Calculated properties

monoclinic hafnium dioxide, S–C defect pair (S_O–C_O) by DFT (r2SCAN) (remark: the host may rearrange around C_O–S_O(+8); C_O–S_O(+8) may not be converged; the host may rearrange around C_O(+6); C_O(+6) may not be converged; a level of C_O–S_O may be missing) => association energy for C_O (q = +6) + S_O (q = +2) → (C_O–S_O) (q = +8) (isolated defects minus complex) -1.01 eV